Calculated properties

Task: estimate the r2SCAN result for amorphous Pd80Si20 with one Pd atom replaced by Zr (mean value over the sites sampled) (remark: this method missed its lab check; a learned potential made the glass; some hops end in hardly any well; some hops differ from the host atom's; sites were chosen for an easy hop of the host's atom).
Answer: vacancy-hop activation energy relative to Pd self-diffusion (migration barrier difference minus binding energy) -0.07 eV

Task: estimate the PBEsol on r2SCAN geometries result for amorphous Pd80Si20 with one Pd atom replaced by Mg (mean value over the sites sampled) (remark: the same calculation in r2SCAN missed its lab check; a learned potential made the glass; some hops differ from the host atom's; only 1 site gave a value; sites were chosen for an easy hop of the host's atom).
Answer: vacancy-hop activation energy relative to Pd self-diffusion (migration barrier difference minus binding energy) -0.17 eV